{"formula": "the aqueous cleavage of the In-N bond of [In(OH)3-NH2]⁻ (a cluster model of InN in an alkali) by acid hydrolysis with H3O⁺", "case": "3 further explicit waters, etchant at 1 mol/L, hydrolysis", "xc": "LC-ωPBE-D3(BJ)/SMD//B3LYP-D4", "remark": "this method missed its lab check; the change with temperature is unreliable; the metal has fewer neighbors than in many solids, so may react far more easily than its film; the metal may hold too few waters; ωB97M-V's barriers on metals are below measured ones", "per-bond log10 TST rate (rate in s⁻¹) for 1 M etchant at T = 80 °C": 6.3, "per-bond log10 TST rate (rate in s⁻¹) for 1 M etchant at T = 160 °C": 7.5}
{"formula": "gas-phase reaction WCl5 + Si(OCH3)(OSiH3)3 → W(OSi(OSiH3)3)Cl4 + CH3Cl", "case": "second reactant: a molecular model of a methoxy group; surface modeled: silica", "xc": "PBE0-D3(BJ)//ωB97X-D3(BJ)", "remark": "not checked against measurements; strong spin-orbit coupling is left out", "transition-state enthalpy at 298 K (relative to the separated reactants, doublet path, step 1 of 2) [kJ/mol]": 70.8}